amorphous Ge29As21Te42Se8; r2SCAN+rVV10 (remark: a learned potential made the glass; this method failed its lab check; its conductivities tend to be low); thermal conductivity at room temperature from Allen-Feldman theory 0.136 W/(m K); thermal diffusivity α at room temperature 0.107 mm²/s
amorphous Al0.55Ca0.26Si0.19Ox; r2SCAN+rVV10 (remark: a learned potential made the glass); harmonic specific heat at 500 K 0.953 J g⁻¹ K⁻¹; harmonic specific heat at 600 K 1.00 J g⁻¹ K⁻¹
amorphous Hf54Si24Sr11Zr11 oxide; r2SCAN+rVV10 (remark: a learned potential made the glass); Cahill minimum lattice thermal conductivity at room temperature 0.89 W/(m K); high-temperature minimum thermal conductivity (Cahill model) 0.98 W/(m K); longitudinal acoustic (LA) sound velocity v_LA 4.75 km/s; S-wave velocity 2.54 km/s
amorphous silicon-oxygen (33.3 at.% Si and 66.7 at.% O), Si-site Ir, site average; hybrid DFT (HSE06) (remark: this method missed its lab check; a learned potential made the glass; HSE06 spreads holes too much in silica; often inside a band); E_vert(-1→-2) referenced to the valence band maximum 8.04 eV; unrelaxed charge transition level, energy below E_CBM, -1 → -2 in the -1 geometry -0.54 eV